[DFT-r2SCAN] AlRu (space group Pm3̄m), shear plane (110), shear direction [001], constant isotropic confining pressure 4 GPa, all other stresses relaxed, stress and strain zeroed after pressurization (remark: run without spin, though a magnetic state lies lower at the highest stress): frequency of the softest non-translational phonon mode in a small supercell under 14% shear strain (negative values denote imaginary modes) = 2.39 THz, frequency of the softest non-translational phonon mode in a small supercell under 17.5% shear strain (negative values denote imaginary modes) = 1.25 THz
[DFT-r2SCAN] Al₂O₃ (space group R3̄c), corundum structure, uniaxial tension along [0001], all other stress components relaxed: lowest phonon frequency at 10% tensile strain (small-supercell wavevectors, translational modes excluded, negative if imaginary) = 5.51 THz, lowest phonon frequency at 12.5% tensile strain (small-supercell wavevectors, translational modes excluded, negative if imaginary) = 5.02 THz